Simulation summary

Calculations on MgO in Fm-3m (+3% biaxial strain in the (111) plane, other dimensions held) with GGA-PBEsol yield a static dielectric constant of 12.2. In experiments on unstrained MgO (Fm-3m), the static permittivity is 9.6 (298 K).